Simulation summary

Ge3N8Si3 (R-3m) by MACE-MPA-0 (machine-learned potential) → shear modulus (Hill average) 205.7 GPa, Young's modulus (Hill average) 483.0 GPa, elastic constant C11 571.1 GPa, elastic constant C12 118.5 GPa, elastic constant C13 67.39 GPa, elastic constant C33 574.8 GPa
LaLuO2 (R-3m) by r²SCAN+rVV10 → volume 15 Å³ per atom
GeN4O2Ti3 (P1) by HSE06 → bulk modulus 104 GPa
Al4N3P (Cm), strained +2.25% in shear between [010] and [100] by PBEsol → lowest optical phonon at the zone centre (negative if imaginary) 140.5 cm⁻¹
antiperovskite AlCSc3 (Pm-3m) by r2SCAN → shear modulus (Hill average) 90.11 GPa, Young's modulus (Hill average) 210.4 GPa, elastic constant C11 233.3 GPa, elastic constant C12 41.64 GPa, elastic constant C44 86.49 GPa, Poisson's ratio (Hill average) 0.168
As3GaIn4Sb2 (R3m) by HSE06 → computed band gap 0.0 eV
In2Ru3W (P4/mmm) by HSE06 → bulk modulus 210 GPa
Re3S5Se (P3m1) by rVV10 → density of states within about 0.2 eV of the Fermi level 1.089 states/eV per atom